1. rhombohedral InSnTe2 in R-3m: DFT (r2SCAN) bulk modulus K 44 GPa